Formula & Symmetry & System & Method & Remark & Highest optical phonon frequency at Γ [cm⁻¹] \\
\hline
TiTa & Cmmm & +3% biaxial strain in the (001) plane & PBEsol & without LO-TO splitting & 189 \\
In2Ga3N5 & R3m & - & GFN1-xTB (tight binding) & without LO-TO splitting & 504 \\